First-principles data

At the ωB97M-V//PBE0-D3(BJ) level, the gas-phase reaction GeH3(SiH3) → GeH3 + SiH3 shows a bond dissociation enthalpy at 298 K of 303.9 kJ/mol, a Gibbs energy of reaction at 298 K and 1 bar of 258 kJ/mol, a Gibbs energy of reaction at 500 K and 1 bar of 226 kJ/mol and a Gibbs energy of reaction at 700 K and 1 bar of 196 kJ/mol.

According to scalar-relativistic MP2, an isolated system of one neutral iron atom and one neutral technetium atom (energies in the center-of-mass system, collision at zero impact parameter, lowest state found) (remark: not checked against measurements; far from CCSD(T), as second order isn't enough) has a distance of closest approach (at 3 eV) of 1.374 Å, a distance of closest approach (at 10 eV) of 1.308 Å and a distance of closest approach (at 30 eV) of 1.187 Å.